DFT results

B3LYP-D4/C-PCM with 12 explicit outer waters run on aqueous [Au(C10H13N2O8)(OH)]⁻, square planar, singlet, ligand bound by 1 amine N and 2 carboxyl O, protonated at carboxyl O; ligand, in any protonation state: ethylenediaminetetraacetate finished: average Au–O(carboxyl) bond length = 2.012 angstrom, mean Au–N_amine distance = 2.088 angstrom, average Au–O(hydroxide) bond length = 1.994 angstrom, number of hydrogen bonds donated to outer-sphere water molecules = 1, number of solute–outer water hydrogen bonds with the solute as acceptor = 9